First-principles data

PET-OMAD-S (machine-learned potential) gives Au₂In₃Sb (R3m) a lowest zone-centre optic mode frequency (negative when imaginary) of 22.45 1/cm.
MACE-MPA-0 (machine-learned potential) gives YNbN₂S (P6̄m2) a lowest zone-centre optic mode frequency (negative when imaginary) of 58.59 1/cm.
MACE-MPA-0 (machine-learned potential) predicts that AuCr₂RuO₄ (C2/m) (remark: not the ground state) has a lowest zone-centre optic mode frequency (negative when imaginary) of 82.20 1/cm.
PBEsol gives Cs2Pt3S2Se2 (Fmm2) a lowest zone-centre optic mode frequency (negative when imaginary) of 45.81 1/cm.
PET-OMat-S (machine-learned potential) gives SnGeSe₂ (R3̄m) (+3.6% strain along the [112̄0] axis, no transverse cell relaxation) a lowest zone-centre optic mode frequency (negative when imaginary) of -97.93 1/cm.
r2SCAN predicts that SrAg₂Si₂ (I4/mmm) (biaxially strained by +2% in the (001) plane) has a lowest zone-centre optic mode frequency (negative when imaginary) of 74.81 1/cm.
Measurements on unstrained SrTiO3 (Pm-3m) find an electronic permittivity of 6.2 (from n squared). LDA predicts that cubic strontium titanium oxide (Pm3̄m) (ε_[111] = -3%, uniaxial) has a lowest zone-centre optic mode frequency (negative when imaginary) of 68.26 1/cm and a relative permittivity ε_r (electronic contribution, averaged over directions) of 6.370.
Stillinger-Weber (force field) gives HgZnTe₂ (R3m) (biaxially strained by +2.4% in the (0001) plane) a lowest zone-centre optic mode frequency (negative when imaginary) of 43.85 1/cm.
PBEsol gives Ta₃VC₄ (Pm3̄m) a lowest zone-centre optic mode frequency (negative when imaginary) of 148.8 1/cm.
PBEsol gives aluminium tantalate (I4̄m2) (in the ScTaO₄ lattice) a lowest zone-centre optic mode frequency (negative when imaginary) of 136.1 1/cm.
LDA predicts that TiTaRu₂ (Fm3̄m) has a lowest zone-centre optic mode frequency (negative when imaginary) of 169.6 1/cm.
LDA gives TaNbC₂ (P6̄m2) (biaxially strained by +1.6% in the (0001) plane) a lowest zone-centre optic mode frequency (negative when imaginary) of 206.1 1/cm.
CHGNet 0.3.0 (machine-learned potential) predicts that zinc-blende ZnS (+1% biaxial (001) strain at constant perpendicular cell length) has a lowest zone-centre optic mode frequency (negative when imaginary) of 233.9 1/cm.
PBEsol gives NbWCo₆ (P6̄m2) a lowest zone-centre optic mode frequency (negative when imaginary) of 123.3 1/cm.
PBEsol gives zinc-blende cadmium(II) sulfide (ε_[001] = +1%, uniaxial) a lowest zone-centre optic mode frequency (negative when imaginary) of 233.0 1/cm.
PBEsol predicts that rock-salt LaAs (Fm-3m) (+0.5% uniaxial strain along [110]) has a lowest zone-centre optic mode frequency (negative when imaginary) of 127.5 1/cm.